crystal; space group; case; functional; remark; result
elementary step HCHO* + * → HCO* + H* on Al₃Ti(110) with Al termination; -; -; rev-vdW-DF2; not checked against measurements; ΔE_rxn (species adsorbed separately) 0.47 eV
TiSi; Pnma; free-standing 0.73 nm thick (010) film, 4 atomic layers, 300 K, current along [001]; DFT-r2SCAN; not checked against measurements; "ballistic conductance per unit width 2.58 G₀/nm; ballistic conductance per unit cross-sectional area 0.275 ×10¹⁵ S/m²; ballistic conductance per unit area relative to bulk 1.19; bulk-normalized conductivity (CRTA, same τ as bulk) 0.710"